[DFT-r2SCAN] CaZrIr2Al (I-4m2), (100) surface, 8.4 Å film: surface energy γ = 1.4 J m-2
[DFT (LDA)] scandium(III) telluride (P2_1/m), (010) face, 8.1 Å thick film (remark: doubtful: it includes the strain energy of another functional's geometry): surface energy γ = 0.7 J m-2
[HISS+SOC] BaHfAs2 (R-3m), (11-20) face, 8.0 Å thick film (remark: doubtful: it includes the strain energy of another functional's geometry): surface energy γ = 0.8 J m-2
[MACE-MPA-0 (machine-learned potential)] Ti3NbFe2 (P4/mmm), (110) face, 4.1 Å thick film: surface energy γ = 2.0 J m-2
[DFT-r2SCAN] NbNiSi2 (P4/nmm), (100) face, 8.9 Å thick film (remark: doubtful): surface energy γ = 2.5 J m-2
[DFT-r2SCAN] FeCoNi (Pnma), (001) surface, 11.2 Å film (remark: doubtful: the cells may differ in a second way, such as a distortion that only some of them made, so their differences needn't come from the stated change): surface energy γ = 2.0 J m-2
[optPBE-vdW] BaSr2RhO5 (Immm), (010) face, 8.9 Å thick film (remark: doubtful: it includes the strain energy of another functional's geometry): surface energy γ = 1.6 J m-2
[EAM (force field)] Zr4CoPt (I422), (100) surface, 9.7 Å film: surface energy γ = 1.7 J m-2
[DFT-PBEsol] NiCu2Al (I-4m2), (100) face, 9.1 Å thick film: surface energy γ = 2.0 J m-2
[DFT (LDA)] antifluorite Mg2Ge (Fm-3m), (111) surface, 14.7 Å film (remark: doubtful: it includes the strain energy of another functional's geometry): surface energy γ = 0.7 J m-2
[DFT-r2SCAN] Pt6Zn8Al (R-3), (0001) face, 10.3 Å thick film: surface energy γ = 1.3 J m-2
[DFT-PBEsol] YAu8Al2 (C2/m), (110) surface, 8.1 Å film: surface energy γ = 1.1 J m-2
[TM] SrPt2InSb (P2_1/m), (010) face, 4.5 Å thick film (remark: doubtful: it includes the strain energy of another functional's geometry): surface energy γ = 0.9 J m-2
[DFT-HSE06] ZrCo4Ge6 (I-42m), (100) face, 9.2 Å thick film (remark: doubtful: it includes the strain energy of another functional's geometry): surface energy γ = 1.8 J m-2
[r2SCAN+rVV10] Sc4CoSb (C2/c), (001) face, 12.6 Å thick film: surface energy γ = 1.5 J m-2
[DFT-r2SCAN] Rh4PdGa5 (P4/mmm), (101) face, 11.6 Å thick film (remark: doubtful: it includes the strain energy of another functional's geometry): surface energy γ = 1.9 J m-2
[SevenNet-0 (machine-learned potential)] Fe2CoPt3 (P2/m), (110) surface, 9.2 Å film: surface energy γ = 1.4 J m-2
[DFT-PBEsol] Pb3TeO4I2 (Amm2), (010) face, 11.4 Å thick film: surface energy γ = 0.5 J m-2
[DFT-PBEsol] lithium superoxide (Pbca), (001) face, 7.4 Å thick film: surface energy γ = 0.3 J m-2
[BEEF-vdW] BaAl2Te4 (P4/nbm), (100) surface, 8.4 Å film (remark: doubtful: it includes the strain energy of another functional's geometry): surface energy γ = 0.2 J m-2
[DFT-PBEsol] Fe2Co (P-3m1), (10-10) face, 13.7 Å thick film: surface energy γ = 3.0 J m-2
[MACE-MPA-0 (machine-learned potential)] Ti4CrPd3 (P4/mmm), (110) face, 10.3 Å thick film: surface energy γ = 1.7 J m-2
[DFT-r2SCAN] YSc2S3 (P-3m1), (11-20) face, 7.4 Å thick film: surface energy γ = 1.1 J m-2
[DFT-HSE06] Hf8Sn (I4/mmm), (100) face, 14.2 Å thick film (remark: doubtful: it includes the strain energy of another functional's geometry): surface energy γ = 2.1 J m-2
[DFT-PBEsol] PtNi2Ag3O6 (C2/m), (010) face, 4.5 Å thick film: surface energy γ = 1.0 J m-2
[DFT (LDA)] InGa2Al2P5 (I-4m2), (100) face, 3.9 Å thick film (remark: doubtful: it includes the strain energy of another functional's geometry): surface energy γ = 0.8 J m-2
[rev-vdW-DF2] TiWMoAl (F-43m), (110) face, 6.6 Å thick film (remark: doubtful: it includes the strain energy of another functional's geometry): surface energy γ = 2.4 J m-2
[MACE-MPA-0 (machine-learned potential)] ordered Cd0.5Zn0.5Se (R3m), (11-20) face, 8.3 Å thick film: surface energy γ = 0.2 J m-2
[r2SCAN+SOC] TaNb11 (Immm), (001) face, 14.8 Å thick film (remark: doubtful: it includes the strain energy of another functional's geometry): surface energy γ = 2.4 J m-2
[DFT-PBEsol] Ni2GeSi (P21/m), (001) surface, 17.0 Å film: surface energy γ = 1.6 J m-2
[DFT-PBEsol] LaZn2In (Pmma), (001) surface, 7.7 Å film: surface energy γ = 0.7 J m-2
[MACE-MPA-0+D3(BJ) (machine-learned potential)] Ca2CdAsBi (Cmc21), (010) surface, 8.1 Å film: surface energy γ = 1.0 J m-2